When Au$_{2}$Ga$_{2}$HfSc (P-6m2) is calculated with r2SCAN, the Drude plasma energy ħΩ_p is 3.24 eV, the r.m.s. Fermi speed is 3.09 ×10⁵ m/s, the bulk resistivity × electron mean free path is 16.8 ×10⁻¹⁶ Ω m², the plasma frequency along the direction where it is lowest is 2.90 eV, the maximum plasma frequency is 3.83 eV and the ρ$_{0λ}$ along the best axis is 11.6 ×10⁻¹⁶ Ω m². When KNpO$_{6}$Ta (Imma) is calculated with r2SCAN, the conduction-band density-of-states effective mass is 3.9 m₀, the effective DOS N$_{c}$ (T = 300 K) is 1.9e+20 cm^-3, the energy separation to the next conduction band of the same spin is 0.00 eV, the density of states effective mass of holes is 39 m₀, the effective density of states at the valence band edge at 300 K is 6.1e+21 cm^-3 and the E(VB) − E(VB−1) in the spin channel of the valence-band maximum is 0.00 eV. When Ru$_{3}$W (I4/mmm) is calculated with r2SCAN, the ρλ along the worst axis is 6.38 ×10⁻¹⁶ Ω m². We ran HSE06 on Ba$_{4}$ClIN$_{2}$ (R-3m) and found that its calculated E$_{g}$ (direct) is 1.90 eV, its calculated SOC-corrected band gap is 1.89 eV and its calculated E$_{g}$^dir (with SOC) is 1.89 eV. We ran r2SCAN on Cu$_{3}$MnTi$_{8}$ (P4/mmm) and found that its interband ε$_{2}$ at 0.5 eV is 76, its interband ε$_{2}$ at 0.75 eV is 47, its interband ε$_{2}$ at 1 eV is 36, its interband ε$_{2}$ at 1.25 eV is 35, its interband ε$_{2}$ at 1.5 eV is 30 and its interband ε$_{2}$ at 2 eV is 27. We ran HSE06 on BiInNbO6 (P42nm) and found that its calculated E$_{gap}$ is 0.00 eV. We ran r2SCAN on NiPd$_{6}$Ti (P4/mmm) and found that its average Bader volume per Ti atom is 9.4 Å3, its average Bader volume per Ni atom is 11.5 Å3 and its average Bader volume per Pd atom is 15.8 Å3. We ran r2SCAN on Cu$_{2}$SnSr (R-3m) and found that its intensity reflection coefficient at 450 nm is 40 %, its intensity reflection coefficient at 550 nm is 58 %, its intensity reflection coefficient at 633 nm is 64 % and its intensity reflection coefficient at 650 nm is 65 %. When Ca$_{6}$O$_{8}$V (I4/mmm) is calculated with HSE06, the calculated E$_{g}$ (direct) is 2.80 eV. We ran r2SCAN on niobium subcarbide (P-3m1) and found that its real part of the relative permittivity at 633 nm is 5.3 and its imaginary part of the dielectric function at 633 nm is 24. When Pd$_{7}$Zn (I4/mmm) is calculated with r2SCAN, the Drude plasma energy ħΩ_p is 5.14 eV, the r.m.s. Fermi speed is 3.60 ×10⁵ m/s, the bulk resistivity × electron mean free path is 8.73 ×10⁻¹⁶ Ω m², the plasma frequency along the direction where it is lowest is 4.34 eV, the maximum plasma frequency is 5.50 eV and the ρ$_{0λ}$ along the best axis is 7.65 ×10⁻¹⁶ Ω m². We ran r2SCAN on Ge$_{2}$Rh$_{3}$ (Cmcm) and found that its mean imaginary dielectric constant ε₂ due to interband transitions at wavelengths of 800 to 2500 nm is 35.